GaAlN2O8 in C2 / PBE / a-axis lattice constant: 6.234 Å / lattice parameter b: 6.456 Å / c-axis lattice parameter: 6.621 Å / mass density: 3.150 g cm⁻³ / mean nearest-neighbour distance: 1.458 Å / interaxial angle β in the conventional cell: 90.56 deg
MnFeCo3Ni3 in P4mm / PBE / a-axis lattice constant: 3.548 Å / c-axis lattice parameter: 7.126 Å / mass density: 8.584 g cm⁻³ / mean nearest-neighbour distance: 2.492 Å